Simulation summary

Y impurity in the Σ5 (001) twist GB of bcc Mo (1 solute atom per 0.99 nm²) was studied in PBEsol (remark: only its sign in r2SCAN was checked against measurements), where its Rice-Wang change in work of separation per solute atom, solute left in its as-cleaved position (negative if embrittling) equals -1.97 eV.
grain-boundary Bi in fcc Cu (Σ19 symmetric tilt, (331) plane, [1-10] axis) (1 solute atom per 1.11 nm²) was studied in r²SCAN (remark: only its sign was checked against measurements), where its ΔW_sep per solute atom (Rice-Wang), solute at the most stable site of either fracture surface, negative for embrittlement equals -2.24 eV and its ΔW_sep (solute at its lowest-energy fracture-surface site) equals -0.32 J/m2.